Simulation summary

- dehydrated a-SiO<sub>2</sub> (strained, exposed Si sites, 1.4 free OH nm⁻²), C atom (bonded to H, N and C, and to Si of the surface) of intact adsorbed pyrrole, coverage 0.69 × 10¹⁴ cm⁻²: r2SCAN ΔSCF on r2SCAN+rVV10 geometries (remark: not checked against measurements; one small patch, and a learned potential made the glass; the surface is metastable, as it has a lower form) core-level C 1s binding-energy shift (relative to C bonded to H, N and C in gaseous pyrrole) 1.33 eV, initial-state part of the C 1s shift (relative to C bonded to H, N and C in gaseous pyrrole) 2.02 eV, final-state (screening) part of the C 1s shift (relative to C bonded to H, N and C in gaseous pyrrole) -0.69 eV